DFT results

| crystal | space group | method | theoretical largest energy gap near the Fermi level [eV] | theoretical gap between the highest occupied and lowest unoccupied levels [eV] |
|---|---|---|---|---|
| NaBaAgSnS$_{4}$ | I-4 | GGA-PBEsol | 1.046 | 1.046 |